Q: What does OFR2 give for Y4P3Se (space group I4/mmm)?
A: The density of states within about 0.4 eV of the Fermi level is 0.230 states/eV per atom.

Task: estimate the DFT (PBEsol) result for the point defect As(P)× (site 2 of 3) in Nb₈As₃P₅ (space group Cmm2, no. 35) (supercell of 32 atoms).
Answer: density of states within about 0.4 eV of the Fermi level 0.265 states/eV per atom

Task: estimate the WC result for intermetallic Ba₂Ga₃Al (space group Fmmm, no. 69).
Answer: density of states within about 0.4 eV of the Fermi level 0.622 states/eV per atom

Task: estimate the OFR2 result for the point defect Nᵢ× in Ti₂VMo₅N₄ (titanium vanadium molybdenum nitride) (space group Pmm2, no. 25) (supercell of 24 atoms).
Answer: density of states within about 0.4 eV of the Fermi level 0.535 states/eV per atom

Q: What does DFT (PBEsol) give for the point defect Si(C) (site 2 of 2) in Lu₄B₃C₄ (space group P2/m, no. 10) (on 1 of 16 sublattice sites)?
A: The density of states within about 0.4 eV of the Fermi level is 0.220 states/eV per atom.

Q: What does HSE06 hybrid DFT give for intermetallic Hf₅In (space group P6̄2m, no. 189)?
A: The density of states within about 0.4 eV of the Fermi level is 0.527 states/eV per atom.

Q: What does rev-vdW-DF2 give for Cd substituting for Cu in SrPt2CuGa (space group I-4m2) (1 in 5)?
A: The density of states within about 0.4 eV of the Fermi level is 0.435 states/eV per atom.

Q: What does rVV10 give for CdSn₇O₈ (cadmium tin oxide) (space group Pmm2, no. 25)?
A: The density of states within about 0.4 eV of the Fermi level is 0.107 states/eV per atom, the shear modulus (Hill average) is 13.85 GPa, the Young's modulus (Hill average) is 36.34 GPa and the Poisson's ratio (Hill average) is 0.312.

Q: What does r2SCAN meta-GGA give for the point defect Sn(Bi) in intermetallic Pt₉In₂Bi (space group P4/mmm, no. 123) (on 1 of 4 sublattice sites)?
A: The density of states within about 0.4 eV of the Fermi level is 0.490 states/eV per atom.

Q: What does MS-B86bl give for S substituting for Se (next to 1 Mg and 3 Sc) in MgYSc4Se8 (space group R3m) (1 in 16)?
A: The density of states within about 0.4 eV of the Fermi level is 0.502 states/eV per atom.

Task: estimate the HISS result for a vanadium atom occupying a niobium lattice site (4-fold site) in Nb₅Si₃ (niobium silicide) (space group Fmmm, no. 69) (on 1 of 20 sublattice sites).
Answer: density of states within about 0.4 eV of the Fermi level 0.306 states/eV per atom

Task: estimate the optB86b-vdW result for a neutral Rh vacancy in RhPdCuAl (space group F-43m) (32-atom cell).
Answer: density of states within about 0.4 eV of the Fermi level 0.316 states/eV per atom

Task: estimate the AM05 result for BaPdCu₅P₂ (barium palladium copper phosphide) (space group P4/mmm, no. 123).
Answer: density of states within about 0.4 eV of the Fermi level 0.358 states/eV per atom

Task: estimate the DFT (PBEsol) result for the point defect Cd(Ta) in AlB2-type TaB₂ (on 1 of 24 sublattice sites).
Answer: density of states within about 0.4 eV of the Fermi level 0.305 states/eV per atom

Task: estimate the DFT (PBEsol) result for the point defect Scᵢ× in Sc₂Te₃ (scandium telluride) (space group C2/m, no. 12) (supercell of 30 atoms).
Answer: density of states within about 0.4 eV of the Fermi level 0.313 states/eV per atom

Task: estimate the DFT-LDA result for the point defect Niᵢ× in NiCo₂Te₄ (nickel cobalt telluride) (space group I4₁/amd, no. 141) (supercell of 28 atoms).
Answer: density of states within about 0.4 eV of the Fermi level 0.480 states/eV per atom

Q: What does DFT (PBEsol) give for the point defect V(Si)× (next to 1 Ge, 3 Hf, 4 Si and 2 Ti) in Hf₂Ti₂GeSi₇ (space group C2, no. 5) (supercell of 24 atoms)?
A: The density of states within about 0.4 eV of the Fermi level is 0.466 states/eV per atom.

Task: estimate the r²SCAN+SOC result for the point defect K(Sr) in SrRu₂BGe₂ (space group P4/mmm, no. 123) (on 1 of 4 sublattice sites).
Answer: density of states within about 0.4 eV of the Fermi level 0.295 states/eV per atom

Q: What does r2SCAN meta-GGA give for the point defect V(Ba)× (12-fold site) in Ba₃LaFe₂O₉ (barium lanthanum iron oxide) (space group P3̄m1, no. 164) (supercell of 30 atoms)?
A: The density of states within about 0.4 eV of the Fermi level is 0.182 states/eV per atom, the spin polarisation near the Fermi level is 3.78 %, the net spin moment of the cell is 12.82 μB and the largest spin moment on one atom is 2.667 μB.

Task: estimate the DFT (PBEsol) result for the point defect In(Pd) in intermetallic Ba₈Pd₃Cu (space group R3̄m, no. 166) (on 1 of 6 sublattice sites).
Answer: density of states within about 0.4 eV of the Fermi level 0.863 states/eV per atom

Task: estimate the r²SCAN+D3(BJ)-ATM result for the point defect V(Zn)× (6-fold site) in intermetallic La₃Ag₅Zn₆ (space group C2/m, no. 12) (supercell of 28 atoms).
Answer: density of states within about 0.4 eV of the Fermi level 0.584 states/eV per atom

Q: What does HSE06 hybrid DFT give for Rh substituting for Ir in Ir4Cu3O12 (space group Im-3) (1 in 8) (remark: doubtful: the cell isn't fully relaxed)?
A: The density of states within about 0.4 eV of the Fermi level is 0.099 states/eV per atom, the spin polarisation near the Fermi level is -93.18 %, the net spin moment of the cell is 18 μB and the largest spin moment on one atom is 0.857 μB.

Task: estimate the DFT (PBEsol) result for In substituting for Sc (6-fold site) in Sc8C3NS3 (space group R-3m) (1 in 16).
Answer: density of states within about 0.4 eV of the Fermi level 0.350 states/eV per atom

Q: What does r²SCAN+SOC give for Cu substituting for Au in LaYAuZn (space group F-43m) (1 in 8)?
A: The density of states within about 0.4 eV of the Fermi level is 0.791 states/eV per atom.